Q: What does PBEsol give for a neutral calcium vacancy (site 2 of 3) in monoclinic Ca5VO6 (space group #12) (36-site supercell, all Δμ = 0 relative to the elemental phases) (remark: not the ground state)?
A: The formation enthalpy is 2.21 eV.

Q: What does HSE06 give for a neutral nitrogen self-interstitial in orthorhombic La2NTe (space group #66) (32-site supercell, all Δμ = 0 relative to the elemental phases) (remark: doubtful: it includes the strain energy of another functional's geometry)?
A: The formation enthalpy is -2.52 eV.

Task: estimate the rev-vdW-DF2 result for a neutral rhodium vacancy in tetragonal Ti4RhPd (space group #123) (54-site supercell, all Δμ = 0 relative to the elemental phases) (remark: doubtful: it includes the strain energy of another functional's geometry).
Answer: formation enthalpy 2.67 eV

Q: What does HSE06 give for a neutral hafnium vacancy in orthorhombic HfNbN2 (space group #57) (32-site supercell, all Δμ = 0 relative to the elemental phases) (remark: doubtful: it includes the strain energy of another functional's geometry)?
A: The formation enthalpy is 3.88 eV.

Task: estimate the SCAN+rVV10 result for a neutral silicon-on-germanium antisite in tetragonal Nb2Ni2GeSi (space group #99) (24-site supercell, all Δμ = 0 relative to the elemental phases) (remark: doubtful: it includes the strain energy of another functional's geometry).
Answer: formation enthalpy -0.42 eV

Q: What does MACE-MPA-0 (machine-learned potential) give for a neutral indium vacancy (site 2 of 3) in monoclinic In5Sn2Bi4 (space group #10) (33-site supercell, all Δμ = 0 relative to the elemental phases)?
A: The formation enthalpy is 0.19 eV.

Task: estimate the HSE06 result for a neutral aluminum-on-copper antisite in orthorhombic Pt3AgCu2Al2 (space group #47) (32-site supercell, all Δμ = 0 relative to the elemental phases) (remark: doubtful: it includes the strain energy of another functional's geometry).
Answer: formation enthalpy -1.05 eV

Q: What does r2SCAN give for a neutral Mg vacancy (next to 1 Bi, 10 Mg and 1 Nb) in Mg14NbBi (space group P-6m2) (48-atom cell, from the pure elements)?
A: The formation enthalpy is 0.94 eV.

Q: What does MACE-MPA-0 (machine-learned potential) give for a neutral titanium self-interstitial in cubic Ti4N (space group #221) (in the nitrogen-rich limit, using a cell of 35 atoms)?
A: The formation enthalpy is 3.90 eV.

Task: estimate the HSE06 result for a neutral scandium vacancy in trigonal ScNiAl (space group #157) (27-site supercell, all Δμ = 0 relative to the elemental phases) (remark: doubtful: it includes the strain energy of another functional's geometry).
Answer: formation enthalpy 3.35 eV

Q: What does optPBE-vdW give for a neutral chlorine vacancy in tetragonal Sr2CuO2Cl2 (strontium copper oxychloride) (space group #139) (35-site supercell, all Δμ = 0 relative to the elemental phases) (remark: doubtful: it includes the strain energy of another functional's geometry)?
A: The formation enthalpy is 3.18 eV.

Q: What does HSE06 give for a neutral iodine vacancy (site 1 of 2) in a sheet of ZrI2 (zirconium diiodide) (in the iodine-rich limit, using a cell of 36 atoms) (remark: doubtful: it includes the strain energy of another functional's geometry)?
A: The formation enthalpy is 3.14 eV.